First-principles data

Compound	Symmetry	experiment	Theory	ρ [g/cm³]	ΔE vs. competing phases [meV per atom]
pilsenite (Bi4Te3)	R-3m	density 8.45 g/cm³ (pilsenite)	r2SCAN+D4	8.27	-6